Computed values

Calculations on the isolated neutral Na–K diatomic system (lowest electronic state found, head-on collision, by centre-of-mass energy) with scalar-relativistic ωB97M-V (remark: not checked against measurements) yield a distance of closest approach at 1000 eV of 0.4013 Å and a distance of closest approach at 3000 eV of 0.2428 Å.

With scalar-relativistic r2SCAN, we obtain for an isolated neutral Li–Li atom pair (lowest electronic state found, spin-unrestricted) a mean-square total spin ⟨S²⟩ at a distance of 1.2 Å of 2.00, a mean-square total spin ⟨S²⟩ at a distance of 1.3 Å of 2.00, a mean-square total spin ⟨S²⟩ at a distance of 1.4 Å of 0.00, a mean-square total spin ⟨S²⟩ at a distance of 1.5 Å of 0.00, a mean-square total spin ⟨S²⟩ at a distance of 1.6 Å of 0.00 and a mean-square total spin ⟨S²⟩ at a distance of 1.8 Å of 0.00.

Calculations on an O atom (bonded to 2 Ga and 2 Zn; 3.77 Å from the defect) at an O vacancy (charge 0; the missing O was bonded to 1 In, 1 Ga and 1 Zn; nearest metals Ga at 1.8 Å, In at 2.1 Å, Zn at 2.4 Å, Ga at 2.8 Å and Ga at 3.2 Å) in a-InGaZnO<sub>4</sub> with LAK on r2SCAN geometries (remark: such values missed their lab check; a learned potential made the glass; it may ionize in a larger cell) yield a ¹⁷O quadrupolar coupling constant C_Q of -2.81 MHz.

With rev-vdW-DF2, we obtain for the elementary step N<sub>2</sub>* → 2 N* on NiSi(111) with mixed Ni/Si termination (remark: this method missed its lab check) an energy barrier for the surface reaction from the adsorbed initial state of 1.08 eV and a saddle-point energy with respect to the gaseous reactant of 0.79 eV.

With PBEsol on r2SCAN+rVV10 geometries, we obtain for a free-standing (011) slab of polar orthorhombic (Pca21) HfO<sub>2</sub> with 7 cation layers (polar axis c, bare) (remark: not checked against measurements; it may have no barrier to the lower form; only metastable) a vacuum-level shift on going from the negatively to the positively polarised face of -1.88 eV.

Calculations on TiCl4 adsorbed on a full inhibitor layer of bis(dimethylamino)dimethylsilane (bound by SiMe2(NMe2)2 + H* → SiC4H12N* + C2H7N; 2.0 per nm²) on amorphous TiO2 with 4.1 OH per nm² (1.46 nm² cell, gas at 10 Pa) with transition-state theory on r2SCAN+rVV10 (remark: not checked against measurements; one patch of a glass that a learned potential made; with estimated vibrations) yield a log₁₀ of the equilibrium fractional surface coverage of the undissociated molecule at 250 °C, reactions excluded of -7.4.

With DFT-HSE06, we obtain for boron replacing silicon complexed with tin replacing silicon in α-quartz SiO<sub>2</sub> (charge 0, spin 1/2, about C1 symmetry, nucleus: O with 1 B at 1.49 Å and 1 Si at 1.65 Å, 2.1 Å from the atom with the most spin) an a<sub>iso</sub>(¹⁷O) of -40.0 MHz, an axial component of the ¹⁷O hyperfine tensor, (A∥ − A<sub>iso</sub>)/2 of -72.6 MHz, a ¹⁷O quadrupolar coupling constant C<sub>Q</sub> of 8.38 MHz, a quadrupole asymmetry parameter of 0.48, a net unpaired spin inside the atomic Voronoi polyhedron of 0.435 electrons and a l = 0 projected spin population in the atom's PAW sphere of 0.008 electrons.

Calculations on the reaction [C5H14NSi]* + Hf(NMe2)4 → NMe2* + [C5H14NSi]Hf(NMe2)3* (Hf(NMe2)4 = tetrakis(dimethylamido)hafnium) at a full inhibitor layer of (dimethylamino)trimethylsilane (bound by SiMe3(NMe2) → SiC5H14N* + ½ H2; 2.0 per nm²), less one molecule per cell, on bare Co(0001) (1.47 nm² cell, gas at 10 Pa) with transition-state theory on r2SCAN+rVV10 (remark: not checked against measurements; a structure isn't fully relaxed; from a constrained structure, not a true saddle; with estimated vibrations) yield a log10 of the attempt frequency for reaction from the adsorbed state in s⁻¹ at 250 °C of 9.9 and a log10 of the forward rate constant from the adsorbed state (s⁻¹) at 250 °C of -10.8.

With r2SCAN-D4//ωB97X-D3(BJ), we obtain for a ligand-exchange intermediate for MoCl<sub>5</sub>(g) + BH<sub>3</sub>(g) → MoHCl<sub>4</sub>(g) + BH<sub>2</sub>Cl(g) (doublet, with both the old and the new bonds) (remark: not checked against measurements) an enthalpy at 298 K with respect to the infinitely separated reactants of -88.3 kJ mol⁻¹.

Calculations on the aqueous cleavage of the Al-O bond of Al(OH)2(H2O)-OSi(OH)3 (a cluster model of a silicate of Al) by water (3 further explicit waters, in pure water, hydrolysis) with ωB97M-V/SMD//B3LYP-D4 (remark: this method missed its lab check; includes the metal's uptake of water; the metal may hold too few waters; forms with a further bridge, which can be much lower, were left out) yield a free energy of the pre-reaction complex with respect to the isolated reactants at 25 °C of -13.9 kJ mol⁻¹, a Gibbs free energy of activation for Al–O bond cleavage at 25 °C relative to the separated reactants of 26.7 kJ mol⁻¹ and a ΔG(separated reactants → product complex) at 25 °C of 10.3 kJ mol⁻¹.

With optB88-vdW//r2SCAN+rVV10, we obtain for the reaction Ru(acac)2(CO)2 → Ru(acac)2(CO)* + CO* (Ru(acac)2(CO)2 = bis(acetylacetonato)dicarbonylruthenium) at a full inhibitor layer of (dimethylamino)trimethylsilane (bound by SiMe3(NMe2) → SiC5H14N* + ½ H2; 1.9 per nm²), less one molecule per cell, on bare Ru(0001) (1.57 nm² cell) (remark: not checked against measurements; from a constrained structure, not a true saddle; the inhibitors move aside, over an unknown barrier) a transition-state level, with the zero of energy at the separated reactants of -2.62 eV and a change in transition-state energy on inhibition, inhibited minus uninhibited, most favourable site on each surface of 0.25 eV.

Calculations on the elementary step SiI<sub>3</sub>OC(CH<sub>3</sub>)(CHC(CH<sub>3</sub>)(O))* → SiI<sub>2</sub>OC(CH<sub>3</sub>)(CHC(CH<sub>3</sub>)(O))* + I* over the Si-terminated CoSi<sub>2</sub>(111) slab with RPBE//rev-vdW-DF2 yield a saddle-point energy with respect to the gaseous reactant of 1.23 eV.